Calculated properties

Zr2NbPt9 (space group P4/mmm); DFT-r2SCAN; E_form -0.91 eV per atom
Ca₂PdZn₃Ga₄ (space group P4̄m2, No. 115); DFT-r2SCAN; shear elastic modulus 28.1 GPa; modulus of elasticity 74.4 GPa; negative ratio of transverse to axial strain 0.32; density ρ 5.84 g/cm^3; bulk modulus 68.4 GPa; AU 0.26